First-principles data

r²SCAN+D3(BJ) gives Zr2Sn3S6Se4 in P3m1 an energy of formation of -1.00 eV per atom. r²SCAN-L gives monoclinic SrSnP2O8 in #12 (remark: doubtful: it includes the strain energy of another functional's geometry) an energy of formation of -2.44 eV per atom.